DFT results

formula & space group & system & method & result & lab value \\
\hline
tetragonal Mn6ZnGeC2 & P4/mmm & - & DFT-LDA & magnetic moment per atom 0.7 μ_B/atom & - \\
spinel cadmium selenochromite & Fd-3m & uniaxially strained by +2% along [111] & DFT (r2SCAN) & calculated energy band gap 0.7 eV & unstrained CdCr2Se4 (spinel, Fd-3m): optical gap 1.35 eV (190 K, optical absorption edge) \\
BaIn2 & P4/nmm & -3% uniaxial strain along [110] & DFT (PBEsol) & lowest zone-center optical phonon frequency (negative if imaginary) 50.33 1/cm & - \\
rhombohedral ordered In0.5Al0.5N & R3m & - & PET-OMat-S (machine-learned potential) & lowest zone-center optical phonon frequency (negative if imaginary) 143.6 1/cm & - \\
rhombohedral ScInAl2O6 & R3 & - & DFT (PBE) & lattice constant a 5.155 Å; unit cell dimension c 13.43 Å; density 4.991 g/cc; mean nearest-neighbour distance 1.940 Å; minimum first-shell coordination distance d_min of Al 1.895 Å; longest Al bond length in the first coordination shell 2.014 Å & - \\
orthorhombic AlBN2 & Pmm2 & - & r²SCAN+D3(BJ) & atomic volume 12 Å^3/atom & - \\
Fe4PtNi3 & P4/mmm & - & EAM (force field) & incompressibility 154 GPa & - \\
orthorhombic Ca2SnTiO6 & Pmm2 & - & SevenNet-l3i5 (machine-learned potential) & atomic volume 13 Å^3/atom & - \\
PtTe2 & P-3m1 & +2% biaxial strain in the (10-10) plane, other dimensions held & r²SCAN+rVV10 & D(E) averaged from about 0.2 eV below to about 0.2 eV above E_F 0.393 states/eV per atom & - \\
monoclinic Sn2SiGe3 & Cm & uniaxially strained by +0.5% along [010] & DFT (r2SCAN) & longest Ge bond length in the first coordination shell 2.692 Å; ⟨ε_⊥⟩ -0.101 % & - \\
CuAu-ordered In0.5Ga0.5P & P-4m2 & - & PBE0 & calculated energy band gap 2.4 eV & In0.5Ga0.5P (phase not stated): band gap 1.8 eV \\
cubic titanium monosilicide (TiSi) & Fm-3m & - & RPBE & atomic volume 17 Å^3/atom & - \\